First-principles data

ordered Ba0.5Sr0.5Al2O4 (space group Imm2), neutral O vacancy (V_O) (site 1 of 3), supercell size: 28 atoms; HSE06; calculated widest DOS gap near the Fermi level E_F 4.259 eV; calculated gap between the highest occupied and lowest unoccupied levels 4.259 eV
Al4NP2As (space group Cm), neutral P vacancy (V_P) (site 2 of 2), vs. pure elements, 32 atoms/cell; LDA (remark: doubtful: it includes the strain energy of another functional's geometry); formation energy 3.39 eV
ordered Ga0.375Al0.625P0.625As0.375 (space group Cm), Si at the Al position (Si_Al) (site 2 of 5), 10% Si substitution; r2SCAN (remark: doubtful); M_tot per cell 0.294 μB; largest single-site spin moment (m_max) 0.038 μB
La4Te3S (space group R-3m), neutral S vacancy, 32-atom cell, from the pure elements; HSE06 (remark: doubtful: it includes the strain energy of another functional's geometry); formation energy 5.02 eV
Cr2InCl6 (11-20) surface (space group P-31m), 9.3 Å thick film; PBEsol; surface energy γ 0.17 J/m²
CaCu2Ga3 (space group P6/mmm), Au at the Cu position (Au_Cu), site fraction 1/12; PBEsol; substitution energy E_sub -0.28 eV
Ca9In3O2 (space group P-3m1), Sn at the In position (Sn_In) (site 2 of 2), site fraction 1/6; MS1; density of states within about 0.4 eV of the Fermi energy 0.599 states/eV per atom
ZrSi2O6 (space group C2/c); r2SCAN; calculated VBM–CBM gap 5.59 eV
Sb2STe2 (space group Pm), sheet, 1 layer; r²SCAN+D3(BJ) (remark: doubtful); EA 4.46 eV
NbMo3 (space group P4/mmm), neutral Mo vacancy (V_Mo) (next to 8 Mo), in the niobium-rich limit, using a cell of 32 atoms; PET-OMat-S (machine-learned potential); formation energy 3.81 eV
SrSn2Se3 (space group Pmc21); PBEsol; Debye temperature from elastic wave velocities 201.3 K
BaAu5 (10-10) surface (space group P6/mmm), 8.0 Å thick film; rev-vdW-DF2 (remark: doubtful: it includes the strain energy of another functional's geometry); surface energy γ 1.13 J/m²
MgPdAu6 (space group I4/mmm), (100) surface, 6.0 Å film; r2SCAN; workfunction 4.83 eV
MgGaSnN3 (space group Cc), neutral N vacancy (V_N) (next to 2 Ga, 1 Mg and 1 Sn), vs. pure elements, 36 atoms/cell; r²SCAN+D3(BJ)-ATM+SOC (remark: doubtful: it includes the strain energy of another functional's geometry); formation energy 3.23 eV
La2Ni3Ga2 (space group P21/m); AM05; density of states within about 0.4 eV of the Fermi energy 0.685 states/eV per atom
CoTi2S4 (010) surface (space group C2/m), 8.3 Å thick film; PBEsol (remark: doubtful); magnetic moment per atom 0.01 Bohr magnetons per atom
InBiO4 (space group Cmmm), N at the O position (N_O) (next to 2 Bi and 1 In), site fraction 1/16; optB86b-vdW; M_tot per cell 1 μB; largest single-site spin moment (m_max) 0.627 μB
beta-ZrSi (space group Cmcm), (100) surface, 9.3 Å film; HISS (remark: doubtful: it includes the strain energy of another functional's geometry); surface energy γ 2.62 J/m²
Ag3AsO4 (space group P-43n), Zn at the As position (Zn_As), site fraction 1/4; AM05; density of states within about 0.4 eV of the Fermi energy 0.495 states/eV per atom
In4Ga3AlSe8 (space group P-42m), Cd substituting for In, 1 in 8; HISS; density of states within about 0.4 eV of the Fermi energy 0.088 states/eV per atom
CaMg6Zn6 (space group P6/mmm), Pb at the Mg position (Pb_Mg) (15-fold site), site fraction 1/18; r²SCAN+SOC; density of states within about 0.4 eV of the Fermi energy 0.309 states/eV per atom
AuGa (space group Pnma), Pb at the Ga position (Pb_Ga), site fraction 1/16; HSE03 (remark: doubtful: it relaxed to a cell whose proportions differ from the given one's by over 8%); density of states within about 0.4 eV of the Fermi energy 0.236 states/eV per atom
ordered GaAs0.4Sb0.6 (space group Cm); PBEsol; formation energy per atom -0.18 eV per atom
PtPd5 (010) surface (space group C2/m), 4.1 Å thick film; r²SCAN+SOC (remark: doubtful: it includes the strain energy of another functional's geometry); surface energy γ 1.82 J/m²
GaAl5As4Sb2 (space group P2), Sn substituting for Al (site 1 of 3), 1 in 10; LDA; substitution energy E_sub 1.38 eV
FeAl6 (space group Cmcm), Ta at the Al position (Ta_Al) (site 2 of 3), site fraction 1/24; vdW-DF-C09; density of states within about 0.4 eV of the Fermi energy 0.358 states/eV per atom
Cu2MnGaSe4 (space group I-42m), Ge at the Ga position (Ge_Ga), site fraction 1/4; PBEsol+DMFT; largest paramagnetic-state d-shell local moment at long times 4.291 μB; largest unscreened (instantaneous) d-shell local moment 4.358 μB
La8Ru3Pt2 (space group P-1), neutral Ru vacancy (V_Ru) (7-fold site), vs. pure elements, 26 atoms/cell; rev-vdW-DF2 (remark: doubtful: it includes the strain energy of another functional's geometry); formation energy 0.64 eV
Ge2SeTe (space group Pmc21), sheet, 1 layer; HSE06; calculated minimum direct band gap 1.288 eV
HfCoGe (100) surface (space group Pnma), 16.0 Å thick film; LDA; calculated VBM–CBM gap 0.00 eV
SrZnGa2Sn (space group Imm2), (100) surface, 6.7 Å film; r²SCAN+SOC (remark: doubtful); density of states within about 0.2 eV of the Fermi energy 0.484 states/eV per atom
In3Al3As4Sb2 (space group C222), neutral In vacancy (V_In) (next to 2 As and 2 Sb), vs. pure elements, 24 atoms/cell; HSE06 (remark: doubtful: it includes the strain energy of another functional's geometry); formation energy 3.71 eV